DFT results

According to DFT (PBEsol), LaB3O6 (C2/c) (-1.2% biaxial strain in the (001) plane) (remark: doubtful) has a hole mass (harmonic mean over directions) of 1.758 m_e. According to DFT (PBE), CO6Si2 (C222) (remark: doubtful) has a hole mass (harmonic mean over directions) of 2.422 m_e. At the r2SCAN meta-GGA level, cubic Br6K2Te (Fm-3m) shows a hole mass (harmonic mean over directions) of 1.491 m_e. At the TPSS level, S2ScTl (P6_3/mmc) (-1.2% (10-10) biaxial strain) shows a hole mass (harmonic mean over directions) of 0.324 m_e, an energy relative to the unstrained cell of 2.721 meV/atom and a mean in-plane stress, positive in tension of -1.377 GPa. At the DFT-LDA level, Cd2MgO6Zn3 (Cm) (+3.6% (100) biaxial strain) shows a hole mass (harmonic mean over directions) of 0.294 m_e. According to DFT (PBE), TeZn (P6_3mc) has a hole mass (harmonic mean over directions) of 0.190 m_e. In the lab, TeZn (zincblende, F-43m) shows a hole mass of 0.68 m_e (300 K). According to DFT (PBEsol), Al2AsSb (P3m1) (remark: doubtful: the gap is so narrow that the bands may be inverted) has a hole mass (harmonic mean over directions) of 0.221 m_e. At the GFN1-xTB (tight binding) level, MoS2Se2W (P-6m2) (remark: doubtful: it relaxed to a cell whose proportions differ from the given one's by over 8%) shows a hole mass (harmonic mean over directions) of 1.087 m_e, a shear modulus (Hill average) of 33.17 GPa, a Young's modulus (Hill average) of 82.90 GPa, an elastic constant C11 of 165.8 GPa and an elastic constant C12 of 30.67 GPa. At the GFN1-xTB (tight binding) level, 21R-SiC (R3m) (+2% biaxial strain in the (0001) plane, other dimensions held) shows a hole mass (harmonic mean over directions) of 0.735 m_e, an energy relative to the unstrained cell of 14.12 meV/atom and a mean in-plane stress, positive in tension of 9.606 GPa. As measured, unstrained SiC (6H, P63mc) has a hole mass of 1 m_e. According to DFT (PBEsol), a sheet of SnCdSe2 (+0.75% uniaxial strain along a shortest lattice vector) has a hole mass (harmonic mean over directions) of 0.672 m_e, an energy relative to the unstrained cell of 0.175 meV/atom and a uniaxial stress, positive in tension of 0.194 N/m. At the revPBE level, YNbO4 (P21/c) (-2.4% uniaxial strain along [001]) (remark: doubtful: the differences between the cells may be largely numerical noise or rounding) shows a hole mass (harmonic mean over directions) of 5.491 m_e. According to r2SCAN meta-GGA, α-Br3CsSn (-0.5% (110) biaxial strain) has a hole mass (harmonic mean over directions) of 0.061 m_e, an energy relative to the unstrained cell of 0.262 meV/atom and a mean in-plane stress, positive in tension of -0.186 GPa. At the DFT (PBEsol) level, HfO8SiZr2 (P-42m) (under an applied pressure of 7.5 GPa) (remark: doubtful) shows a hole mass (harmonic mean over directions) of 2.671 m_e. According to DFT (PBEsol), CuGa5S8 (P-42m) has a hole mass (harmonic mean over directions) of 1.280 m_e, a shear modulus (Hill average) of 29.41 GPa, a Young's modulus (Hill average) of 73.57 GPa, an elastic constant C11 of 75.64 GPa, an elastic constant C12 of 44.88 GPa and an elastic constant C13 of 33.40 GPa. According to DFT (PBE), Li3Te4TaO12 (P1) (-1.5% biaxial strain in the (001) plane) has a hole mass (harmonic mean over directions) of 2.774 m_e, an energy relative to the unstrained cell of 1.151 meV/atom and a mean in-plane stress, positive in tension of -0.649 GPa. At the DFT (PBEsol) level, AsLu3Se3 (R3m) shows a hole mass (harmonic mean over directions) of 0.439 m_e. According to DFT-LDA, Ba2InSe5Y (Cmc2_1) has a hole mass (harmonic mean over directions) of 0.438 m_e. At the PBE+D3 level, GeN4Si2 (Pm) (uniaxial [001] strain of +1.6%) shows a hole mass (harmonic mean over directions) of 1.159 m_e. According to r2SCAN+D4, GaAlSb2 (Cm) has a hole mass (harmonic mean over directions) of 0.177 m_e. At the DFT (PBE) level, Ge6Si5Sn (C2) (+3% strain along [010], no Poisson relaxation) (remark: doubtful: the gap is so narrow that the bands may be inverted) shows a hole mass (harmonic mean over directions) of 0.071 m_e. At the DFT (PBE) level, O5SnW (Pmc2_1) (+1.6% (100) biaxial strain) (remark: doubtful) shows a hole mass (harmonic mean over directions) of 4.000 m_e. At the DFT (PBEsol) level, HfSiO4 (P-4m2) (remark: doubtful) shows a hole mass (harmonic mean over directions) of 3.266 m_e. At the vdW-DF-C09 level, CdSe2Zn (P6_3mc) (+3% biaxial strain in (0001), no Poisson relaxation) shows a hole mass (harmonic mean over directions) of 0.196 m_e. At the DFT (PBEsol) level, T2-Al2C2Mg shows a hole mass (harmonic mean over directions) of 0.607 m_e. At the DFT (PBE) level, HfO6Sr2Zr (P4/mmm) (remark: doubtful) shows a hole mass (harmonic mean over directions) of 1.259 m_e. At the PBE+D3 level, SrAl2SnO6 (I-42m) shows a hole mass (harmonic mean over directions) of 1.211 m_e. At the DFT-LDA level, AlInS3 (Cm) (uniaxial [010] strain of -3%) shows a hole mass (harmonic mean over directions) of 0.557 m_e. According to DFT-LDA, rock-salt BrRb (+1.5% (110) biaxial strain) has a hole mass (harmonic mean over directions) of 1.241 m_e, an energy relative to the unstrained cell of 1.602 meV/atom and a mean in-plane stress, positive in tension of 0.437 GPa. According to DFT (PBE), a 2D sheet of Mo2O8Zr (+1% in-plane biaxial strain) (remark: doubtful) has a hole mass (harmonic mean over directions) of 5.732 m_e. At the DFT (PBEsol) level, Cl4CsSc (P4_2/nmc) shows a hole mass (harmonic mean over directions) of 2.011 m_e. At the revPBE+D3(BJ) level, Cd4SeS3 (P-43m) shows a hole mass (harmonic mean over directions) of 0.283 m_e. According to DFT (PBE), HfO8Sn3 (Pmmm) (shear strain of +0.75% between the [100] and [001] directions) (remark: doubtful: the differences between the cells may be largely numerical noise or rounding) has a hole mass (harmonic mean over directions) of 1.611 m_e.